First-principles data

* C3Cl3N3 (C2/c, #15): G0W0@r²SCAN theoretical E_g^dir (G0W0+SOC) 6.85 eV, theoretical energy difference between the lowest direct and fundamental quasiparticle gaps (G₀W₀ including spin–orbit coupling) 0.22 eV
* BaCaO9P2V (P21/c, #14): r²SCAN+U mass density 3.95 g/cm^3, ΔE vs. competing phases -8 meV/atom